hydroxylated α-cristobalite SiO$_{2}$(101) (single silanols, 4.9 OH/nm²), reaction O-BF2* + H2O → O-BF(OH)* + HF (co-reactant's ligand exchange; following O-H* + BF3 → O-BF2* + HF; the grafted B is bonded to one O of the surface), 1.63 nm² surface cell by r2SCAN+rVV10 → lower bound on the imaginary barrier frequency ω‡ 308 cm⁻¹